{"compound": "GaAl2P3 (gallium aluminum phosphide)", "space_group": "I-4m2", "system": "at 2 GPa", "method": "DFT (PBEsol)", "softest optical mode frequency at q = 0 (negative if unstable) [1/cm]": 105.0, "isotropic average of the lattice thermal conductivity tensor at 300 K [W/m·K]": 39.95, "κL perpendicular to c at 300 K [W/m·K]": 44.29, "average κL at 300 K (isotopically pure) [W/m·K]": 40.76}
{"compound": "Al5P4As", "space_group": "I-4m2", "method": "GFN1-xTB (tight binding)", "softest optical mode frequency at q = 0 (negative if unstable) [1/cm]": 70.67}
{"compound": "RuIrCuAl3 intermetallic", "space_group": "P2/m", "method": "DFT (PBEsol)", "softest optical mode frequency at q = 0 (negative if unstable) [1/cm]": 66.00, "λ": 0.283, "electron mean free path λ (300 K) [nm]": 12.50}
{"compound": "Ba2PbO4", "space_group": "Pbam", "method": "SevenNet-l3i5 (machine-learned potential)", "softest optical mode frequency at q = 0 (negative if unstable) [1/cm]": 48.59}
{"compound": "ZrTiSi (zirconium titanium silicide)", "space_group": "Fmmm", "method": "DFT (PBEsol)", "softest optical mode frequency at q = 0 (negative if unstable) [1/cm]": 150.3, "λ": 0.253, "electron mean free path λ (300 K) [nm]": 6.336}
{"compound": "Ta5Zn", "space_group": "P-62m", "method": "HSE06 hybrid DFT", "softest optical mode frequency at q = 0 (negative if unstable) [1/cm]": -50.76}
{"compound": "Nb5Fe intermetallic", "space_group": "P4/mmm", "system": "under biaxial strain of +1.6% in the (001) plane", "method": "MEAM (force field)", "softest optical mode frequency at q = 0 (negative if unstable) [1/cm]": 60.81}
{"compound": "Sn2OBr2", "space_group": "C2/m", "method": "vdW-DF", "remark": "doubtful: it relaxed to a cell whose proportions differ from the given one's by over 8%", "softest optical mode frequency at q = 0 (negative if unstable) [1/cm]": 33.74}
{"compound": "tetragonal SrHfO3", "space_group": "I4/mcm", "system": "+3% biaxial strain in the (001) plane", "method": "r2SCAN meta-GGA", "softest optical mode frequency at q = 0 (negative if unstable) [1/cm]": -109.1, "average ε∞": 4.062, "long-wavelength refractive index n∞ averaged over polarisation directions": 2.015, "birefringence n∥ − n⊥ relative to the optic axis": 0.027}
{"compound": "AuTeH", "space_group": "P-1", "method": "HSE06+D3(BJ)", "softest optical mode frequency at q = 0 (negative if unstable) [1/cm]": 41.87}
{"compound": "ScYN2 (scandium yttrium nitride)", "space_group": "Pmmn", "method": "PET-OMat-S (machine-learned potential)", "softest optical mode frequency at q = 0 (negative if unstable) [1/cm]": 105.5}
{"compound": "B1 aluminium nitride", "system": "-3.6% equibiaxial strain in (001), other strain components zero", "method": "DFT (PBEsol)", "softest optical mode frequency at q = 0 (negative if unstable) [1/cm]": 439.0, "average ε∞": 4.960, "long-wavelength refractive index n∞ averaged over polarisation directions": 2.227, "birefringence n∥ − n⊥ relative to the optic axis": 0.039, "lab value": "unstrained AlN (P63mc): electronic permittivity 4.6, refractive index 2.15 (infrared)"}
{"compound": "CuIr3 intermetallic", "space_group": "Cmmm", "method": "r2SCAN meta-GGA", "softest optical mode frequency at q = 0 (negative if unstable) [1/cm]": 56.41}
{"compound": "Sm3CoSn intermetallic", "space_group": "Pm-3m", "system": "in the La3CoSn lattice", "method": "PET-OMat-S (machine-learned potential)", "softest optical mode frequency at q = 0 (negative if unstable) [1/cm]": 44.25}
{"compound": "CdSiF6", "space_group": "Fm-3m", "system": "at 16 GPa", "method": "DFT (PBEsol)", "softest optical mode frequency at q = 0 (negative if unstable) [1/cm]": -154.3, "average ε∞": 2.031, "long-wavelength refractive index n∞ averaged over polarisation directions": 1.425, "birefringence n∥ − n⊥ relative to the optic axis": 0.000}
{"compound": "IrPt3Rh4 intermetallic", "space_group": "R-3m", "system": "at 3 GPa", "method": "HSE06 hybrid DFT", "softest optical mode frequency at q = 0 (negative if unstable) [1/cm]": 110.5}